Simulation summary

* monoclinic hafnium oxide [P2_1/c], Cu interstitial defect adjacent to a Si atom occupying a Hf lattice site (Cu_i–Si_Hf), in its lowest form at each charge: DD-r2SCAN (remark: not checked against measurements) relaxation volume (charge +2, Fermi level at the valence band top) -1.1 Å³, relaxation volume (charge +2, Fermi level at the conduction band bottom) 1.4 Å³
* 4H-silicon carbide [P6_3mc], Si vacancy adjacent to a S atom occupying a Si lattice site (VSi–SSi), in the lowest form on its migration path: HSE06 hybrid DFT (remark: a rival form or path lies close; not checked against measurements) relaxation volume (charge -2, Fermi level at the valence band top) -1.2 Å³, relaxation volume (charge -2, Fermi level at the conduction band bottom) -2.0 Å³
* diamond cubic Si [Fd-3m], In on Si's site next to a vacancy of Si, in its lowest form at each charge: HSE06 hybrid DFT relaxation volume (charge 0) -12.0 Å³, slope of the formation energy with tensile biaxial strain in the (001) plane (charge 0, minimum over orientations) 84 meV/%, slope of the formation energy with tensile biaxial strain in the (001) plane (charge 0, maximum over orientations) 110 meV/%, slope of the formation energy with tensile strain under uniaxial stress along [110] (charge 0, minimum over orientations) -26 meV/%, slope of the formation energy with tensile strain under uniaxial stress along [110] (charge 0, maximum over orientations) 104 meV/%